Within HSE06+D3(BJ), triclinic PtSe₂I₆ [No. 2] is found to have a CBM effective mass of 0.17 m_e.

Within r²SCAN+D4, tetragonal BaBiO₂I [No. 107] is found to have a CBM effective mass of 0.59 m_e.

rhombohedral YInSe₂ [No. 160] was studied in r2SCAN, where its CBM effective mass equals 0.49 m_e.

Within r2SCAN, tetragonal YTi₂TaO₈ [No. 119] is found to have a CBM effective mass of 1.09 m_e.

trigonal Zr₂Sn₂PtS₁₀ [No. 164] was studied in LDA, where its CBM effective mass equals 0.58 m_e.

Within TASK, orthorhombic La₂S₂Se [No. 71] (remark: doubtful) is found to have a CBM effective mass of 0.99 m_e.

BeAg2SiO4 [I-4] was studied in PBEsol, where its CBM effective mass equals 0.40 m_e.

CsKP2O4 [C2] was studied in TASK, where its CBM effective mass equals 1.40 m_e.

Within r²SCAN+D3(BJ)-ATM, orthorhombic Sc₃VO₄Br₄ [No. 42] (remark: doubtful) is found to have a CBM effective mass of 4.36 m_e.

tetragonal AuAlS₂ [No. 84] was studied in MN15-L, where its CBM effective mass equals 0.64 m_e.

Within HISS, AuCuSc2Te4 [I-42m] is found to have a CBM effective mass of 0.43 m_e.

triclinic Sr₄ZrPb₃O₁₂ [No. 2] was studied in mBEEF, where its CBM effective mass equals 0.61 m_e.